Simulation summary

* bare α-Al2O3(0001), C atom (in C4H10AlO; bonded to 3 H and C; one of 2 alike) of reacted AlMe2(OiPr) (split into C4H10AlO (on Al and O) and CH3 (on Al)), coverage 0.73 per nm²: r²SCAN ΔSCF on r²SCAN+rVV10 geometries (remark: not checked against measurements; other products may be lower) C 1s core-level shift (CLS) referenced to the C atom with 3 H and one C as neighbors in an isolated AlMe2(OiPr) molecule -0.20 eV, initial-state part of the C 1s shift (relative to C bonded to 3 H and C in gaseous AlMe2(OiPr)) 0.69 eV, final-state (screening) part of the C 1s shift (relative to C bonded to 3 H and C in gaseous AlMe2(OiPr)) -0.89 eV
* ZnO, (Cu_Zn + F_O) complex, charge +1, spin 1/2, about Cs symmetry, nucleus: Cu with 3 O at 1.87 to 1.90 Å, part of the defect and with the most spin: PBEsol on HSE06 geometries (remark: not checked against measurements) copper-63 quadrupolar coupling constant 31.2 MHz